Computed values

GGA-PBEsol gives tetragonal CaCu8As4 (calcium copper arsenide) (I4/m) an elastic constant C33 of 144.1 GPa, an elastic constant C44 of 40.56 GPa, a ν (Hill average) of 0.377, a longitudinal sound speed in the polycrystalline material of 4.097 km s⁻¹, a polycrystalline transverse sound velocity of 1.818 km s⁻¹ and an elastic Debye temperature θD of 247.0 K. GGA-PBEsol gives hexagonal IrRhZn4Si2 (iridium rhodium zinc silicide) (P-6m2) an elastic constant C33 of 267.5 GPa, an elastic constant C44 of 55.91 GPa, a ν (Hill average) of 0.314, a longitudinal sound speed in the polycrystalline material of 5.338 km s⁻¹, a polycrystalline transverse sound velocity of 2.779 km s⁻¹ and an elastic Debye temperature θD of 380.6 K. HSE06 gives Zr3RhCu2Al3 (P-62m) an elastic constant C33 of 176.9 GPa, an elastic constant C44 of 99.30 GPa and a ν (Hill average) of 0.290. r²SCAN predicts that WMo2Ga (P42/mmc) has an elastic constant C33 of 500.9 GPa, an elastic constant C44 of 111.3 GPa, a ν (Hill average) of 0.276, a longitudinal sound speed in the polycrystalline material of 5.959 km s⁻¹, a polycrystalline transverse sound velocity of 3.315 km s⁻¹ and an elastic Debye temperature θD of 444.3 K.